We ran vdW-DF2 on ordered Hg<sub>0.5</sub>Zn<sub>0.5</sub>S (P6<sub>3</sub>mc, hexagonal) and found that its lowest q = 0 optical phonon frequency ν<sub>opt</sub> (minus sign if imaginary) is 24.09 cm-1. We ran GGA-PBEsol on In<sub>2</sub>GaAlSb<sub>4</sub> (Pmm2, orthorhombic) and found that its lowest q = 0 optical phonon frequency ν<sub>opt</sub> (minus sign if imaginary) is 40.48 cm-1. We ran GGA-PBE on LiBeSb (P6<sub>3</sub>/mmc, hexagonal) and found that its lowest q = 0 optical phonon frequency ν<sub>opt</sub> (minus sign if imaginary) is -83.50 cm-1, its one-third of the trace of the high-frequency dielectric tensor is 14.73 and its static refractive index n(0) averaged over directions is 3.838. We ran MACE-MPA-0 (machine-learned potential) on SnGeSi<sub>4</sub>N<sub>8</sub> (Pm, monoclinic) and found that its lowest q = 0 optical phonon frequency ν<sub>opt</sub> (minus sign if imaginary) is 95.21 cm-1. When Cd5S4Te (I4/m) is calculated with SevenNet-l3i5 (machine-learned potential), the lowest q = 0 optical phonon frequency ν<sub>opt</sub> (minus sign if imaginary) is -37.41 cm-1. We ran GGA-PBEsol on perovskite-type RbNbO<sub>3</sub> (Amm2, orthorhombic) (-1.2% strain applied along the [001] axis) and found that its lowest q = 0 optical phonon frequency ν<sub>opt</sub> (minus sign if imaginary) is -101.5 cm-1, its one-third of the trace of the high-frequency dielectric tensor is 5.535 and its static refractive index n(0) averaged over directions is 2.353. When NbMo<sub>2</sub>GeSi<sub>5</sub> (Cm, monoclinic) is calculated with MACE-MPA-0 (machine-learned potential), the lowest q = 0 optical phonon frequency ν<sub>opt</sub> (minus sign if imaginary) is 162.3 cm-1. We ran rigid-ion Morse (force field) on ZrSiO<sub>4</sub> (Cmmm, orthorhombic) (under an applied pressure of 12 GPa) and found that its lowest q = 0 optical phonon frequency ν<sub>opt</sub> (minus sign if imaginary) is -230.7 cm-1. When In<sub>2</sub>GaAl<sub>4</sub>Sb<sub>7</sub> (Imm2, orthorhombic) is calculated with PET-OMAD-S (machine-learned potential), the lowest q = 0 optical phonon frequency ν<sub>opt</sub> (minus sign if imaginary) is 33.52 cm-1. We ran PET-OMAD-S (machine-learned potential) on In<sub>5</sub>P<sub>2</sub>AsBi<sub>2</sub> (Cm, monoclinic) and found that its lowest q = 0 optical phonon frequency ν<sub>opt</sub> (minus sign if imaginary) is 28.06 cm-1. When CdZn<sub>3</sub>S<sub>3</sub>Se (P3m1, trigonal) is calculated with vdW-DF, the lowest q = 0 optical phonon frequency ν<sub>opt</sub> (minus sign if imaginary) is 42.16 cm-1. When Ni<sub>5</sub>CuBi<sub>2</sub> (Amm2, orthorhombic) is calculated with MACE-MPA-0 (machine-learned potential), the lowest q = 0 optical phonon frequency ν<sub>opt</sub> (minus sign if imaginary) is 69.57 cm-1. When a sheet of C (-1% uniaxial strain in its plane, at right angles to a shortest lattice vector) is calculated with non-SCC DFTB+LJ (tight binding), the lowest q = 0 optical phonon frequency ν<sub>opt</sub> (minus sign if imaginary) is 833.3 cm-1. We ran PET-OMAD-S (machine-learned potential) on ordered GaAs<sub>0.8</sub>Sb<sub>0.2</sub> (I-4m2, tetragonal) and found that its lowest q = 0 optical phonon frequency ν<sub>opt</sub> (minus sign if imaginary) is 51.68 cm-1. When MgBrI (P3m1, trigonal) ([11-20] axis strained by +1.6%, remaining dimensions unchanged) is calculated with PET-MAD-S 1.6+D3(BJ) (machine-learned potential), the lowest q = 0 optical phonon frequency ν<sub>opt</sub> (minus sign if imaginary) is 79.11 cm-1. We ran PET-MAD-S 1.6 (machine-learned potential) on InGa<sub>2</sub>P<sub>2</sub>As (Imm2, orthorhombic) and found that its lowest q = 0 optical phonon frequency ν<sub>opt</sub> (minus sign if imaginary) is 66.41 cm-1. When Ti<sub>2</sub>Sn<sub>3</sub>O<sub>10</sub> (Cmmm, orthorhombic) is calculated with MACE-MPA-0 (machine-learned potential), the lowest q = 0 optical phonon frequency ν<sub>opt</sub> (minus sign if imaginary) is 71.98 cm-1. When Al<sub>6</sub>PAs<sub>2</sub>Sb<sub>3</sub> (P3m1, trigonal) ((0001)-plane biaxial strain: +2.25%, cell clamped out of plane) is calculated with GGA-PBEsol, the lowest q = 0 optical phonon frequency ν<sub>opt</sub> (minus sign if imaginary) is 36.59 cm-1. We ran SevenNet-l3i5 (machine-learned potential) on ScAl3O6 (Cm) and found that its lowest q = 0 optical phonon frequency ν<sub>opt</sub> (minus sign if imaginary) is 140.8 cm-1. We ran GGA-PBEsol on rocksalt TiN (-0.5% strain applied along the [110] axis) and found that its lowest q = 0 optical phonon frequency ν<sub>opt</sub> (minus sign if imaginary) is 533.9 cm-1. When Zr<sub>2</sub>N<sub>2</sub>O (I4/mmm, tetragonal) is calculated with r²SCAN, the lowest q = 0 optical phonon frequency ν<sub>opt</sub> (minus sign if imaginary) is 168.2 cm-1. When ZrPtS4 (P2/m) (+1% uniaxial strain along [001]) is calculated with PBE+D3(BJ), the lowest q = 0 optical phonon frequency ν<sub>opt</sub> (minus sign if imaginary) is -120.7 cm-1. We ran GGA-PBEsol on CuPt-ordered InP<sub>0.5</sub>As<sub>0.5</sub> and found that its lowest q = 0 optical phonon frequency ν<sub>opt</sub> (minus sign if imaginary) is 46.10 cm-1. We ran LDA on hcp Cu (P63/mmc) and found that its lowest q = 0 optical phonon frequency ν<sub>opt</sub> (minus sign if imaginary) is 116.5 cm-1.